| Crystal | Space group | Case | Functional | Remark | Result |
|---|---|---|---|---|---|
| reaction of [MoOCl(OH)₂(H₂O)₂] with H⁺ and Cl⁻ in water to give [MoOCl₂(OH)(H₂O)₂] and H₂O | - | - | PBE0-D3(BJ)/SMD//B3LYP-D4 with no outer waters and a literature proton hydration energy | not checked against measurements, and ωB97M-V/SMD's mean absolute error on binding constants is 8.1 log units | decimal logarithm of the equilibrium constant K at 25 °C 7.9 |
| Mo | Im3̄m | Mg replacing Mo at the peak of the γ-surface path for a 1/2[111̄] displacement on (112) | RPBE on r2SCAN geometries | not checked against measurements | ΔE_seg (site adjacent to the fault plane, nearest position, negative = segregation favored) -0.377 eV |
| ZrNbP (zirconium niobium phosphide) | Pnma | r2SCAN cell and atomic positions, with c > a > b | r2SCAN with spin–orbit coupling | - | areal ballistic conductance for transport normal to the (111) plane 0.356 ×10¹⁵ S/m² |
| amorphous In-Zn oxide (In:Zn = 1:1) | - | O atom (bonded to 2 In and 1 Zn; 3.35 Å from the defect) at interstitial H (charge -1; as H on metal; nearest metals Zn at 1.7 Å, In at 1.8 Å, In at 3.1 Å, Zn at 3.1 Å and In at 3.3 Å) | LAK on r2SCAN geometries | such values missed their lab check; a learned potential made the glass; usually not the lowest form at this charge; includes a lasting rearrangement of the glass | electric quadrupole coupling constant C_Q of the O-17 nucleus 4.50 MHz |
| reaction Al(N(CH3)2)(Me-amd)* → Al(N(CH3)2)* + Me-amd* on Al-terminated θ-CuAl2(001) | - | Me-amd: N,N'-dimethylacetamidinate | r2SCAN+rVV10//rev-vdW-DF2 | the same calculation in rev-vdW-DF2 missed its lab check | activation barrier relative to the adsorbed reactant 0.89 eV |
| Ag/Ag(111), single adatom | - | - | r2SCAN+rVV10 | this method missed its lab check on barriers | ΔE_hop, easy direction 0.061 eV |
| normal-density amorphous SiO₂ generated by bond switching | - | reaction Si-O + H2O → Si-OH + H-O of one molecule with one Si-O bond, site-averaged over 3 representative bonds | r2SCAN+rVV10 | barely checked against measurements; the glass is a bond-switching model; probably about 0.2 eV too low, to judge by coupled cluster on molecules; at some sites the attacked bond doesn't fully break; at some sites a higher saddle may lie on the way | relative TS energy ΔETS (w.r.t. the gas-phase reactant and guest-free glass) 1.53 eV; barrier to reaction from the molecule's energetically most favourable state beside the bond 1.99 eV |
| NiSi2 | Fm-3m | randomly placed interstitial H atoms, 2.9 per 100 lattice sites, atoms at rest, averaged over directions | LDA + Kubo-Greenwood on PBEsol geometries | not checked against measurements; over 15% unsure, as the sampled cells differ; the extrapolation to zero broadening is over 20% unsure; unreliable and perhaps mostly an artifact, as the method gives even the perfect crystal a sizable resistivity | residual resistivity ρ0 3.6 micro-ohm cm; residual resistivity per unit defect concentration 1.2 μΩ cm per % of sites |
| a-InGaZnO₄ cooled at a rate of 270 × 10¹² K/s | - | In atom (bonded to 6 O; to 5 O without the defect; 3.00 Å from the defect) at interstitial H (charge -1; as a hydroxyl; nearest metals In at 2.5 Å, In at 2.5 Å, In at 2.8 Å, Zn at 2.8 Å and In at 3.0 Å) | LAK on r2SCAN geometries | such values missed their lab check, which had only other elements; a learned potential made the glass; metals trap two of the electrons, and in HSE06 such forms are almost never as stable as charge +1 | ¹¹⁵In C_Q 180 MHz |
| interstitial F in a stack of amorphous SiO2 between Mo(110) electrodes with 1.8 more O per nm² | - | 5.7 Å from the electrode's outer plane at interface 1, in the amorphous SiO2, 8.9×10¹³ per cm² | HSE | one site in one model | Bader electrons gained by the electrode from the defect -0.51; F–Si bond length, the shortest bond of the F atom 1.58 Å; QTAIM atomic charge of F -0.87 e |
| clean Rh(111) | - | reaction MoCl5 → MoCl4* + Cl*, 0.99 nm² supercell | r2SCAN+rVV10 | this method missed its lab check on barriers; r2SCAN+rVV10's magnetism here may be an artefact | ETS − EIS, with the adsorbed state as initial state (IS) 0.16 eV; ETS − E(separated reactants) -4.93 eV |
| glassy Ga₂O₃ | - | Ga atom (bonded to 4 O; to 5 O without the defect; 3.19 Å from the defect) at interstitial H (charge -1; as H on metal; nearest metals Ga at 1.7 Å, Ga at 1.8 Å, Ga at 2.6 Å, Ga at 3.2 Å and Ga at 3.4 Å) | r²SCAN | such values missed their lab check; a learned potential made the glass; usually not the lowest form at this charge; the sign means little, as η is near 1 | C_Q(⁷¹Ga) 18.1 MHz; asymmetry ηQ of the quadrupole coupling tensor 0.95 |